LAK run on LuAuIn in P-62m, r2SCAN structure finished: ballistic conductance per unit area across the (0001) plane = 0.498 ×10¹⁵ S/m², ballistic conductance per unit area across the (10-10) plane = 0.145 ×10¹⁵ S/m², ballistic conductance per unit area across the (11-20) plane = 0.141 ×10¹⁵ S/m², ballistic conductance per unit area across the (10-11) plane = 0.458 ×10¹⁵ S/m²
HSE06 run on Al2Ti in Cmmm, r2SCAN structure, axes a < c < b finished: ballistic conductance per unit area across the (001) plane = 0.334 ×10¹⁵ S/m², ballistic conductance per unit area across the (100) plane = 0.471 ×10¹⁵ S/m², ballistic conductance per unit area across the (010) plane = 0.406 ×10¹⁵ S/m², ballistic conductance per unit area across the (110) plane = 0.457 ×10¹⁵ S/m², ballistic conductance per unit area across the (101) plane = 0.420 ×10¹⁵ S/m², ballistic conductance per unit area across the (011) plane = 0.340 ×10¹⁵ S/m²
LAK run on TiRhSi in Pnma, r²SCAN geometry, b < a < c setting finished: ballistic conductance per unit area across the (001) plane = 0.518 ×10¹⁵ S/m², ballistic conductance per unit area across the (100) plane = 0.407 ×10¹⁵ S/m², ballistic conductance per unit area across the (010) plane = 0.511 ×10¹⁵ S/m², ballistic conductance per unit area across the (110) plane = 0.475 ×10¹⁵ S/m², ballistic conductance per unit area across the (101) plane = 0.481 ×10¹⁵ S/m², ballistic conductance per unit area across the (011) plane = 0.518 ×10¹⁵ S/m²
LAK run on CaCo₂Si₂ in I4/mmm, r2SCAN-relaxed structure finished: ballistic conductance per unit area across the (001) plane = 0.543 ×10¹⁵ S/m², ballistic conductance per unit area across the (100) plane = 0.422 ×10¹⁵ S/m², ballistic conductance per unit area across the (110) plane = 0.411 ×10¹⁵ S/m², ballistic conductance per unit area across the (101) plane = 0.446 ×10¹⁵ S/m², ballistic conductance per unit area across the (111) plane = 0.419 ×10¹⁵ S/m²
r²SCAN run on NbReSi in Ima2, at the r2SCAN equilibrium geometry, lattice constants ordered c < a < b finished: ballistic conductance per unit area across the (111) plane = 0.204 ×10¹⁵ S/m²
r2SCAN + spin-orbit coupling run on Cu₂As in P4/nmm, r2SCAN-relaxed structure finished: ballistic conductance per unit area across the (001) plane = 0.609 ×10¹⁵ S/m², ballistic conductance per unit area across the (100) plane = 0.767 ×10¹⁵ S/m², ballistic conductance per unit area across the (110) plane = 0.762 ×10¹⁵ S/m², ballistic conductance per unit area across the (101) plane = 0.717 ×10¹⁵ S/m², ballistic conductance per unit area across the (111) plane = 0.740 ×10¹⁵ S/m²
TASK run on Heusler LuCu₂In in Fm-3m (remark: not checked against measurements) finished: ballistic conductance per unit area across the (001) plane = 0.521 ×10¹⁵ S/m², ballistic conductance per unit area across the (110) plane = 0.529 ×10¹⁵ S/m², ballistic conductance per unit area across the (111) plane = 0.566 ×10¹⁵ S/m², ballistic conductance per area, mean over all planes = 0.540 ×10¹⁵ S/m²
HSE06 run on ScPtIn in P-62m, r2SCAN-relaxed structure finished: ballistic conductance per unit area across the (0001) plane = 0.636 ×10¹⁵ S/m², ballistic conductance per unit area across the (10-10) plane = 0.379 ×10¹⁵ S/m², ballistic conductance per unit area across the (11-20) plane = 0.378 ×10¹⁵ S/m², ballistic conductance per unit area across the (10-11) plane = 0.627 ×10¹⁵ S/m²
PBEsol run on NbPtSi in Pnma, r2SCAN structure, axes b < a < c finished: ballistic conductance per unit area across the (001) plane = 0.410 ×10¹⁵ S/m², ballistic conductance per unit area across the (100) plane = 0.330 ×10¹⁵ S/m², ballistic conductance per unit area across the (010) plane = 0.420 ×10¹⁵ S/m², ballistic conductance per unit area across the (110) plane = 0.392 ×10¹⁵ S/m², ballistic conductance per unit area across the (101) plane = 0.370 ×10¹⁵ S/m², ballistic conductance per unit area across the (011) plane = 0.399 ×10¹⁵ S/m²
r2SCAN + spin-orbit coupling run on Lu₈Te in P-62m, r2SCAN-relaxed structure finished: ballistic conductance per unit area across the (0001) plane = 0.531 ×10¹⁵ S/m², ballistic conductance per unit area across the (10-10) plane = 0.193 ×10¹⁵ S/m², ballistic conductance per unit area across the (11-20) plane = 0.193 ×10¹⁵ S/m², ballistic conductance per unit area across the (10-11) plane = 0.490 ×10¹⁵ S/m²
r2SCAN + spin-orbit coupling run on SrNi₂P₄ in Fddd, r2SCAN-optimized geometry with lattice parameters a < b < c finished: ballistic conductance per unit area across the (111) plane = 0.302 ×10¹⁵ S/m²
r2SCAN + spin-orbit coupling run on Lu₂NiSn₆ in Cmmm, crystal structure from r2SCAN, cell edges a, c, b in order of increasing length finished: ballistic conductance per unit area across the (001) plane = 0.426 ×10¹⁵ S/m², ballistic conductance per unit area across the (100) plane = 0.493 ×10¹⁵ S/m², ballistic conductance per unit area across the (010) plane = 0.226 ×10¹⁵ S/m², ballistic conductance per unit area across the (110) plane = 0.487 ×10¹⁵ S/m², ballistic conductance per unit area across the (101) plane = 0.445 ×10¹⁵ S/m², ballistic conductance per unit area across the (011) plane = 0.422 ×10¹⁵ S/m²
r²SCAN run on beta-molybdenum monoboride, at the r2SCAN equilibrium geometry, lattice constants ordered c < a < b finished: ballistic conductance per unit area across the (001) plane = 1.23 ×10¹⁵ S/m², ballistic conductance per unit area across the (100) plane = 0.906 ×10¹⁵ S/m², ballistic conductance per unit area across the (010) plane = 0.974 ×10¹⁵ S/m², ballistic conductance per unit area across the (110) plane = 0.925 ×10¹⁵ S/m², ballistic conductance per unit area across the (101) plane = 1.05 ×10¹⁵ S/m², ballistic conductance per unit area across the (011) plane = 1.19 ×10¹⁵ S/m²
LAK run on Y₂CH₂ in P-3m1, r2SCAN-relaxed structure (remark: its Fermi surface is small, so slight doping could change this greatly) finished: ballistic conductance per unit area across the (0001) plane = 0.0294 ×10¹⁵ S/m², ballistic conductance per unit area across the (10-10) plane = 0.0242 ×10¹⁵ S/m², ballistic conductance per unit area across the (11-20) plane = 0.0241 ×10¹⁵ S/m², ballistic conductance per unit area across the (10-11) plane = 0.0247 ×10¹⁵ S/m²
LAK run on SrCd₂ in Imma, r2SCAN-optimized geometry with lattice parameters a < b < c finished: ballistic conductance per unit area across the (001) plane = 0.359 ×10¹⁵ S/m², ballistic conductance per unit area across the (100) plane = 0.378 ×10¹⁵ S/m², ballistic conductance per unit area across the (010) plane = 0.363 ×10¹⁵ S/m², ballistic conductance per unit area across the (110) plane = 0.374 ×10¹⁵ S/m², ballistic conductance per unit area across the (101) plane = 0.380 ×10¹⁵ S/m², ballistic conductance per unit area across the (011) plane = 0.367 ×10¹⁵ S/m²
LAK run on LaNi₂AsN in Cmcm, crystal structure from r2SCAN, cell edges a, c, b in order of increasing length finished: ballistic conductance per unit area across the (001) plane = 0.528 ×10¹⁵ S/m², ballistic conductance per unit area across the (100) plane = 0.550 ×10¹⁵ S/m², ballistic conductance per unit area across the (010) plane = 0.398 ×10¹⁵ S/m², ballistic conductance per unit area across the (110) plane = 0.546 ×10¹⁵ S/m², ballistic conductance per unit area across the (101) plane = 0.544 ×10¹⁵ S/m², ballistic conductance per unit area across the (011) plane = 0.524 ×10¹⁵ S/m²